Simulation summary

Task: estimate the RPBE result for grain-boundary diffusion of O along the Σ11 (113)[1$\bar{1}$0] symmetric tilt boundary of fcc Cu (remark: the same calculation in r2SCAN missed its lab check).
Answer: ΔE$_{seg}$ (reference: most stable solute site in bulk Cu, negative = segregation favored) -0.57 eV

Q: What does RPBE give for Mn migration along the Ti-terminated Cu(111)/TiN(111) coincidence interface (lattices matched 4:3 by surface cells, in-plane rotation 30°, TiN lattice strained to fit by -2.4% and -2.4%) (remark: the same calculation in r2SCAN missed its lab check; an idealized interface; may depend on the cell's width)?
A: The ΔE$_{seg}$ (reference: most stable solute site in bulk Cu, negative = segregation favored) is -0.05 eV.